Computed values

4H-SiC, Sc–Si complex (Sc_Si–Si_C), 4H polytype, charge 0, spin 1/2, on the quasi-cubic site of C and the quasi-cubic site of Si, about C3v symmetry, nucleus: Sc with 4 C at 2.07 to 2.28 Å and 4 Si at 2.53 to 2.63 Å, part of the defect, 2.53 Å from the atom with the most spin
functional: PBEsol on HSE06 geometries
net spin on the atom (in its Voronoi cell): 0.149 electrons